Calculated properties

We ran r²SCAN+rVV10 on the reaction O-Ni(C5H5)* + H2 → O-NiH* + CpH (co-reactant's ligand exchange; following O-H* + NiCp2 → O-Ni(C5H5)* + CpH; the grafted Ni is bonded to one O of the surface) on α-cristobalite SiO2(101) with 4.9 single silanols per nm² (1.63 nm² cell) and found that its qB(reacting Ni, TS) is 0.75 e.